Calculated properties

Sb2Ni2Ga2O9 [Pbam]; PBE+U; ΔEf: -1.65 eV/atom
CdSiN2 [R3m], -1% biaxial strain in the (0001) plane; PET-MAD-S 1.6 (machine-learned potential); lowest zone-centre optic mode frequency (negative when imaginary): 125.0 cm^-1
orthorhombic CaTiO3 [Pnma], +1% uniaxial strain along [001], other dimensions held; r2SCAN0; computed energy band gap: 4.91 eV; vs expt.: unstrained CaTiO3 (Pnma): band gap 3.5 eV (powder)
WS3 [P4/nmm]; r²SCAN (remark: doubtful: it relaxed to a cell whose proportions differ from the given one's by over 8%; without LO-TO splitting); maximum zone-center phonon frequency (no LO-TO splitting): 541 cm^-1
Sc2O3 [P-3m1], +3.6% uniaxial strain along [11-20]; rigid-ion Morse (force field) (remark: doubtful: it relaxed to a cell whose proportions differ from the given one's by over 8%); elastic strain energy: -22.33 meV per atom; uniaxial tensile stress (negative in compression): -8.429 GPa
NbP [Fm-3m]; WC; volume per atom: 16.0 Å^3/atom
CrFeCN [P3m1], -0.8% biaxial strain in the (0001) plane; GGA-PBE; electronic density of states near the Fermi level (within about 0.2 eV): 0.675 states/eV per atom; Fermi velocity averaged over the Fermi surface: 2.365 10⁵ m/s; near-EF spin polarization: -18.96 %; maximum local spin moment: 1.276 μ_B; elastic strain energy: 1.630 meV per atom
WMo3N4 [Fdd2]; MACE-MPA-0 (machine-learned potential); ΔEf: -0.34 eV/atom
tetragonal BaTiO3 [P4mm]; r²SCAN (remark: doubtful: it includes the strain energy of another functional's geometry); relative total energy (Pm-3m phase taken as zero): -2.63 meV per atom
Ga2AlP2As [P3m1]; r²SCAN; static k value: 11.2
GaBBi2 [P3m1]; PBEsol+D3(BJ); computed energy band gap: 0.00 eV
Sc2AgTiN4 [P-6m2], -0.5% biaxial strain in the (0001) plane; GGA-PBEsol; strain along the (0001) plane normal: 0.389 %